{"compound": "InGa2Ge", "space_group": "Pmmm", "method": "r²SCAN", "orientationally averaged unscreened plasma frequency [eV]": 9.092, "ρ_0λ averaged over transport directions [10⁻¹⁶ Ω m²]": 8.037}
{"compound": "Ga₃NPSb", "space_group": "P3m1", "method": "r²SCAN", "orientationally averaged unscreened plasma frequency [eV]": 2.524, "ω_p (basal plane) [eV]": 2.965, "Drude plasma frequency for light polarized along c [eV]": 1.236, "ρ_0λ averaged over transport directions [10⁻¹⁶ Ω m²]": 57.53, "ρλ perpendicular to the c-axis [10⁻¹⁶ Ω m²]": 43.25, "c-axis resistivity–mean free path product [10⁻¹⁶ Ω m²]": 169.4}
{"compound": "L12 NiAu₃", "method": "r²SCAN", "orientationally averaged unscreened plasma frequency [eV]": 5.925, "ρ_0λ averaged over transport directions [10⁻¹⁶ Ω m²]": 9.390}
{"compound": "Zr₃Sc", "space_group": "Pmm2", "system": "at the lattice parameters of YZr₃", "method": "r²SCAN", "orientationally averaged unscreened plasma frequency [eV]": 2.878, "ρ_0λ averaged over transport directions [10⁻¹⁶ Ω m²]": 20.94}
{"compound": "IrPdGe", "space_group": "P4/nmm", "method": "GGA-PBEsol", "orientationally averaged unscreened plasma frequency [eV]": 4.513, "ω_p (basal plane) [eV]": 4.821, "Drude plasma frequency for light polarized along c [eV]": 3.823, "ρ_0λ averaged over transport directions [10⁻¹⁶ Ω m²]": 10.85, "ρλ perpendicular to the c-axis [10⁻¹⁶ Ω m²]": 9.932, "c-axis resistivity–mean free path product [10⁻¹⁶ Ω m²]": 13.33}
{"compound": "CuLaGe₂", "space_group": "R3̄m", "method": "GGA-PBEsol", "remark": "doubtful", "orientationally averaged unscreened plasma frequency [eV]": 3.039, "ω_p (basal plane) [eV]": 3.309, "Drude plasma frequency for light polarized along c [eV]": 2.410}
{"compound": "ZnIr₂Zr", "space_group": "Fm3̄m", "system": "at the lattice parameters of ZrCu₂Zn", "method": "GGA-PBEsol", "remark": "doubtful: two programs disagree under PBEsol", "orientationally averaged unscreened plasma frequency [eV]": 2.240}
{"compound": "AgCd₅", "space_group": "P6̄m2", "system": "at the lattice parameters of Au₅Ag", "method": "r²SCAN", "orientationally averaged unscreened plasma frequency [eV]": 7.710, "ω_p (basal plane) [eV]": 7.212, "Drude plasma frequency for light polarized along c [eV]": 8.620, "ρ_0λ averaged over transport directions [10⁻¹⁶ Ω m²]": 11.70, "ρλ perpendicular to the c-axis [10⁻¹⁶ Ω m²]": 12.38, "c-axis resistivity–mean free path product [10⁻¹⁶ Ω m²]": 10.54}
{"compound": "In₃NAsSb", "space_group": "P3m1", "system": "uniaxially strained by -0.5% along [11̄00]", "method": "r²SCAN", "remark": "doubtful", "orientationally averaged unscreened plasma frequency [eV]": 2.030}
{"compound": "Ga₂NAs", "space_group": "R3m", "system": "at p = 6 GPa", "method": "GGA-PBEsol", "remark": "doubtful", "orientationally averaged unscreened plasma frequency [eV]": 2.618, "ω_p (basal plane) [eV]": 2.942, "Drude plasma frequency for light polarized along c [eV]": 1.802}
{"compound": "CuZrSi", "space_group": "P6̄m2", "method": "GGA-PBEsol", "remark": "doubtful: two programs disagree under PBEsol", "orientationally averaged unscreened plasma frequency [eV]": 4.323, "ω_p (basal plane) [eV]": 4.250}
{"compound": "HfTiSi", "space_group": "I4/mmm", "method": "GGA-PBEsol", "remark": "doubtful", "orientationally averaged unscreened plasma frequency [eV]": 4.168, "Drude plasma frequency for light polarized along c [eV]": 4.123}
{"compound": "WNi4Cu", "space_group": "F-43m", "method": "GGA-PBEsol", "orientationally averaged unscreened plasma frequency [eV]": 3.171, "ρ_0λ averaged over transport directions [10⁻¹⁶ Ω m²]": 10.94, "isotropic Poisson ratio (VRH)": 0.302, "polycrystalline longitudinal sound velocity [km/s]": 5.867, "shear sound speed (polycrystalline) [km/s]": 3.122, "θ_D from elastic constants [K]": 462.0}
{"compound": "MgPt₃", "space_group": "Pm3̄m", "method": "GGA-PBEsol", "orientationally averaged unscreened plasma frequency [eV]": 6.542, "ρ_0λ averaged over transport directions [10⁻¹⁶ Ω m²]": 6.713}
{"compound": "Ca3ZnO", "space_group": "Pm-3m", "method": "GGA-PBEsol", "orientationally averaged unscreened plasma frequency [eV]": 3.659, "ρ_0λ averaged over transport directions [10⁻¹⁶ Ω m²]": 16.66, "isotropic Poisson ratio (VRH)": 0.224, "polycrystalline longitudinal sound velocity [km/s]": 5.603, "shear sound speed (polycrystalline) [km/s]": 3.340, "θ_D from elastic constants [K]": 395.0}
{"compound": "WTa₂CN₂", "space_group": "Cm", "method": "r²SCAN", "remark": "doubtful", "orientationally averaged unscreened plasma frequency [eV]": 1.599}